Ca2TeO in P4/mmm by HSE06 hybrid DFT (remark: doubtful: it includes the strain energy of another functional's geometry) => mixing enthalpy with respect to Fm-3m CaO and Fm-3m CaTe 721.0 meV per atom